Computed values

r2SCAN predicts that Cu4Pt7Rh [P-3m1] has a modulus of rigidity (G) of 81.4 GPa, a modulus of elasticity of 219 GPa, a transverse contraction ratio of 0.34, a theoretical density of 16.9 g/cm³, a K of 232 GPa and an elastic anisotropy (universal index) of 0.84.
r2SCAN predicts that Al2CCoTi3 [Fd-3m] has a modulus of rigidity (G) of 109 GPa, a modulus of elasticity of 271 GPa, a transverse contraction ratio of 0.24, a theoretical density of 4.84 g/cm³, a K of 176 GPa and an elastic anisotropy (universal index) of 0.06.